First-principles data

Compound	Space group	Case	Method	Remark	Surface energy [J/m2]
NiMoP2	P63/mmc	(10-10) surface, 8.7 Å film	DFT (r2SCAN)	doubtful: it includes the strain energy of another functional's geometry	1.82